- calcium thiosilicate (space group Fd-3m): DFT (r2SCAN) density 2.50 g/cm³, energy above competing phases 195 meV/atom, cohesive energy 4.53 eV/atom
- Cs2Cu3SnF12 (space group R-3m): r2SCAN+rVV10 density 4.59 g/cm³, energy above competing phases 8 meV/atom, cohesive energy 4.01 eV/atom
- Bi2K3Br9 (space group P1): r2SCAN+rVV10 density 4.23 g/cm³, energy above competing phases 38 meV/atom, cohesive energy 2.83 eV/atom
- chromium(II) fluoride (space group I41/a): r2SCAN+U+rVV10 density 3.76 g/cm³, energy above competing phases 64 meV/atom; vs experiment: CrF2 (monoclinic, P21/c): density 3.79 g/cm³
- AlFe5VTi3 (space group R-3m): DFT (r2SCAN) density 6.84 g/cm³, energy above competing phases 21 meV/atom, cohesive energy 4.80 eV/atom, states at Fermi level 0.10 per eV per atom
- RuLu (space group Pm-3m): DFT-PBE density 12.32 g/cm³, energy above competing phases -5 meV/atom, cohesive energy 5.84 eV/atom, states at Fermi level 1.09 per eV per atom
- cobalt diphosphide (space group P21/c): DFT-PBE density 5.11 g/cm³, energy above competing phases -12 meV/atom, cohesive energy 4.56 eV/atom; vs experiment: density 5.08 g/cm³ (monoclinic, 300 K)
- MgCO3 (space group P63/mmc): r2SCAN+rVV10 density 2.48 g/cm³, cohesive energy 5.74 eV/atom; vs experiment: MgCO3 (R-3c): cohesive energy 2725 kJ/mol (standard enthalpy of atomisation); MgCO3 (magnesite, R-3c): density 3.04 g/cm³ (synthetic)
- HfK2S3 (space group Pnma): DFT (r2SCAN) density 3.42 g/cm³, cohesive energy 4.55 eV/atom
- CsV2HS2 (space group P4/mmm): r2SCAN+rVV10 density 4.39 g/cm³
- D019 Fe3Ge: DFT (r2SCAN) density 8.13 g/cm³, energy above competing phases 37 meV/atom, cohesive energy 4.51 eV/atom, states at Fermi level 0.53 per eV per atom
- Mn2La5Si2H10 (space group I4/mmm): DFT (r2SCAN) density 5.31 g/cm³, cohesive energy 3.79 eV/atom, states at Fermi level 0.114 per eV per atom
- alpha-cadmium chromate: r2SCAN+U density 4.41 g/cm³, energy above competing phases -130 meV/atom; vs experiment: density 4.5 g/cm³ (orthorhombic, 298 K)
- cobalt monohydride (space group P63/mmc): DFT-PBE density 7.82 g/cm³, energy above competing phases 50 meV/atom, cohesive energy 3.60 eV/atom, states at Fermi level 0.82 per eV per atom
- RbCaBr3 (space group Pnma): DFT-PBE density 3.34 g/cm³, energy above competing phases -20 meV/atom, cohesive energy 3.33 eV/atom
- TiEuF6 (space group Fm-3m): DFT (r2SCAN) density 3.39 g/cm³, energy above competing phases 6 meV/atom, cohesive energy 5.41 eV/atom
- CoNiKF6 (space group P42/mmc): r2SCAN+U density 3.73 g/cm³, energy above competing phases 38 meV/atom
- BeCu3I5 (space group C222): r2SCAN+rVV10 density 5.47 g/cm³, energy above competing phases 23 meV/atom, cohesive energy 2.94 eV/atom
- CaBaSb (space group I4/mmm): r2SCAN+rVV10 density 4.45 g/cm³, energy above competing phases -45 meV/atom, cohesive energy 3.57 eV/atom, states at Fermi level 0.21 per eV per atom
- kotoite-type manganese orthoborate: DFT (r2SCAN) density 4.12 g/cm³, energy above competing phases -1 meV/atom, cohesive energy 5.81 eV/atom; vs experiment: density 3.98 g/cm³ (jimboite)
- Rh2Sb (space group Fm-3m): DFT (r2SCAN) density 10.08 g/cm³, cohesive energy 4.82 eV/atom, states at Fermi level 0.40 per eV per atom
- Sn4V6Y (space group R-3m), ISPIN = 1: DFT (r2SCAN) density 7.42 g/cm³, cohesive energy 4.35 eV/atom, states at Fermi level 0.625 per eV per atom
- ReOs2O6 (space group P21/c): DFT (r2SCAN) density 11.27 g/cm³, energy above competing phases 117 meV/atom, cohesive energy 5.73 eV/atom, states at Fermi level 0.27 per eV per atom
- terbium dialuminide (space group P6/mmm): DFT (r2SCAN) density 5.61 g/cm³, states at Fermi level 0.381 per eV per atom; vs experiment: TbAl2 (Fd-3m): density 5.807 g/cm³ (X-ray density)